Calculated properties

Task: estimate the ωB97M-V//ωB97X-D3(BJ) result for gaseous HfCp2Br (name: bromobis(cyclopentadienyl)hafnium) (remark: not checked against measurements).
Answer: vertical IE 5.93 eV, adiabatic ionisation energy 5.90 eV, vertical EA 0.23 eV, adiabatic electron affinity 0.46 eV and vertical detachment energy of the anion 0.57 eV

Task: estimate the PBE0-D3(BJ)//ωB97X-D3(BJ) result for gaseous CMe (name: methylcarbon) (remark: not checked against measurements).
Answer: vertical IE 8.86 eV, adiabatic ionisation energy 8.58 eV, vertical EA 0.28 eV and vertical detachment energy of the anion 0.75 eV

Task: estimate the ωB97M-V//ωB97X-D3(BJ) result for gaseous MoO2Cl(OtBu) (name: (tert-butoxo)chlorodioxomolybdenum) (remark: not checked against measurements).
Answer: vertical IE 10.97 eV, adiabatic ionisation energy 10.04 eV, vertical EA 1.06 eV, adiabatic electron affinity 2.03 eV and vertical detachment energy of the anion 2.76 eV

Task: estimate the B2GP-PLYP-D3(BJ)//ωB97X-D3(BJ) result for gaseous GaO (name: gallium monoxide) (remark: not checked against measurements).
Answer: vertical IE 10.02 eV, adiabatic ionisation energy 9.83 eV, vertical EA 2.76 eV and vertical detachment energy of the anion 2.76 eV

Task: estimate the r²SCAN-D4//ωB97X-D3(BJ) result for gaseous TeI2 (name: tellurium diiodide) (remark: not checked against measurements).
Answer: vertical IE 7.92 eV, adiabatic ionisation energy 7.99 eV and adiabatic electron affinity 2.83 eV

Task: estimate the r²SCAN-D4//ωB97X-D3(BJ) result for gaseous WO2(NMe2)2 (name: bis(dimethylamido)dioxotungsten) (remark: not checked against measurements).
Answer: vertical IE 7.95 eV, adiabatic ionisation energy 7.85 eV, adiabatic electron affinity 0.38 eV and vertical detachment energy of the anion 1.40 eV

Task: estimate the PBE0-D3(BJ)//ωB97X-D3(BJ) result for gaseous CF3CO (name: trifluoroacetyl radical) (remark: not checked against measurements).
Answer: vertical IE 10.17 eV, vertical EA 0.82 eV and vertical detachment energy of the anion 1.91 eV

Task: estimate the CCSD(T)//ωB97X-D3(BJ) result for gaseous AlMe2(CF3) (name: dimethyl(trifluoromethyl)aluminium).
Answer: vertical IE 10.79 eV and adiabatic ionisation energy 9.54 eV

Q: What does B2GP-PLYP-D3(BJ)//ωB97X-D3(BJ) give for gaseous AlCl3(py) (name: trichloro(pyridine)aluminium) (remark: not checked against measurements)?
A: The vertical IE is 10.56 eV, the adiabatic ionisation energy is 9.76 eV, the vertical EA is 0.77 eV, the adiabatic electron affinity is 1.26 eV and the vertical detachment energy of the anion is 1.55 eV.

Q: What does r²SCAN-D4//ωB97X-D3(BJ) give for gaseous SnH2(NMe2) (name: (dimethylamido)dihydridotin) (remark: not checked against measurements)?
A: The vertical IE is 7.21 eV, the adiabatic ionisation energy is 6.76 eV, the vertical EA is 1.07 eV, the adiabatic electron affinity is 1.76 eV and the vertical detachment energy of the anion is 2.45 eV.

Task: estimate the PBE0-D3(BJ)//ωB97X-D3(BJ) result for gaseous CCl2Br2 (name: dibromodichloromethane).
Answer: vertical IE 10.24 eV

Q: What does r²SCAN-D4//ωB97X-D3(BJ) give for gaseous As(OEt)3 (name: triethoxyarsine) (remark: not checked against measurements)?
A: The vertical IE is 8.87 eV and the adiabatic ionisation energy is 8.38 eV.

Q: What does PBE0-D3(BJ)//ωB97X-D3(BJ) give for gaseous BH2(OSiMe3) (name: (trimethylsiloxy)borane) (remark: not checked against measurements)?
A: The vertical IE is 9.92 eV and the adiabatic ionisation energy is 9.33 eV.

Task: estimate the PBE0-D3(BJ)//ωB97X-D3(BJ) result for gaseous AlH2(OH) (name: dihydrido(hydroxo)aluminium) (remark: not checked against measurements).
Answer: vertical IE 10.87 eV and adiabatic ionisation energy 10.26 eV

Q: What does CCSD(T)//ωB97X-D3(BJ) give for gaseous HfEt(NMe2) (name: (dimethylamido)(ethyl)hafnium) (remark: not checked against measurements; the spin-orbit correction may lower a closed shell slightly too much)?
A: The vertical IE is 6.39 eV and the IP_ad (cation rearranges during geometry optimization) is 6.05 eV.

Q: What does PBE0-D3(BJ)//ωB97X-D3(BJ) give for gaseous SnMeBr (name: bromo(methyl)tin) (remark: not checked against measurements)?
A: The vertical IE is 8.57 eV, the adiabatic ionisation energy is 8.32 eV, the vertical EA is 1.11 eV, the adiabatic electron affinity is 1.28 eV and the vertical detachment energy of the anion is 1.35 eV.